compound & symmetry & system & theory & theoretical minimum vertical band gap [eV] & expt. \\
\hline
ordered Sc$_{0.5}$In$_{0.5}$N & R$\bar{3}$m, #166 & - & PBE & 2.551 & - \\
ScN (scandium(III) nitride) & P6$_3$mc, #186 & keeping the GaN lattice & PBE0 & 5.110 & unstrained ScN (rock-salt, Fm-3m): smallest direct gap = 2.1 eV \\